Task: estimate the r2SCAN result for Y substituting for Zr adjacent to Mg substituting for Zr in monoclinic ZrO₂ (q = -1) (remark: such values missed their lab check, which had only other elements).
Answer: initial-state Zr 3d binding-energy shift from the perfect crystal (one atom 4.4 Å from the defect's centre) -0.25 eV and initial-state Zr 3d binding-energy shift from the perfect crystal (one atom 4.7 Å from the defect's centre) -0.18 eV